Simulation summary

formula  symmetry  system  theory  remark  calculated bandgap [eV]  expt.
BST 50/50 (BaSrTi<sub>2</sub>O<sub>6</sub>)  P4/mmm  uniaxial [001] strain of +1%  PBE0  -  4.0  Ba0.5Sr0.5TiO3 (alloy, Pm-3m): optical gap = 3.05 eV (film, spin-coated at 5500 rpm on Si, annealed at 850 C, Tauc plot from reflectance)
monoclinic caustic soda  -  -3% uniaxial deformation along [100], cell otherwise fixed  GW (G0W0 from PBE)  -  5.7  -
barium metatitanate (BaTiO<sub>3</sub>)  I4/m  -  GGA-PBE  -  2.7  BaTiO3 (tetragonal, P4mm): band gap = 3.3 eV
PdNiSi2  Pmn21  -  GGA-PBE  -  0.0  -
Cd<sub>2</sub>Cu<sub>2</sub>N  P4/mmm  external pressure of 1.5 GPa  GGA-PBE  -  0.0  -
8H-zinc monosulfide  -  -  r2SCAN meta-GGA  -  2.6  band gap = 3.83 eV (8H)
tetragonal lead(II) titanate  P4mm  (001) in-plane biaxial strain of +2.4%, no out-of-plane cell relaxation  GW (G0W0 from PBE)  -  3.5  -
AgRb<sub>5</sub>Te<sub>3</sub>  P-62m  external pressure of 2 GPa  HSE06@PBE  -  1.8  -
elemental silicon-II  -  -  GGA-PBEsol  -  0.0  Si (crystalline, Fd-3m): band gap = 1.1 eV
Zn<sub>2</sub>Mg<sub>5</sub>O<sub>7</sub>  C2/m  -  HSE03  -  4.4  -
Mn<sub>2</sub>Ca<sub>2</sub>N  P4/mmm  -  HSE06 hybrid DFT  -  0.0  -
TiTa<sub>2</sub>C<sub>2</sub>  R-3m  -  DFT-LDA  -  0.0  -
Mo<sub>3</sub>TiSe<sub>4</sub>Te<sub>4</sub>  P3m1  biaxial ε<sub>∥</sub> = -2%, (0001) plane  PBE+D3(BJ)  -  0.0  -
NbW2MoSe8  Imm2  +2.25% biaxial strain in the (010) plane  optB88-vdW  -  0.0  -
Mg<sub>2</sub>SiGeO<sub>6</sub>  R3  -  HSEsol  -  5.6  -
ordered Hf<sub>0.5</sub>Zr<sub>0.5</sub>O<sub>2</sub>  I-4m2  [110], [001] shear strain component = +1.5%  optB88-vdW  -  3.9  -
FeAuOTe  Cmme  (001) in-plane biaxial strain of -2.25%, no out-of-plane cell relaxation  GGA-PBE  -  0.0  -
Bi<sub>2</sub>RbCsF<sub>8</sub>  P2/m  (010) in-plane biaxial strain of +1%, no out-of-plane cell relaxation  r2SCAN+D4  -  5.1  -
GeFCl  P4/nmm  -  PW91  -  2.5  -
Al2GeSiO7  Cm  -  WC  -  3.5  -
Nb<sub>2</sub>Zr<sub>3</sub>C<sub>5</sub>  I4/mmm  external pressure of 20 GPa  LAK  -  0.0  -
Ti<sub>3</sub>W<sub>3</sub>ZrHfSi<sub>8</sub>  Pmm2  biaxial ε<sub>∥</sub> = +2.4%, (001) plane  GGA-PBE  -  0.0  -
Fe<sub>2</sub>Cr<sub>2</sub>C  P4/mmm  uniaxial [001] strain of -2%  rev-vdW-DF2  doubtful  0.0  -
tetragonal trizinc diphosphide  -  biaxial ε<sub>∥</sub> = +2%, (001) plane  HSE06@PBE  -  0.6  unstrained Zn3P2 (tetragonal, P42/nmc): band gap = 1.5 eV (direct)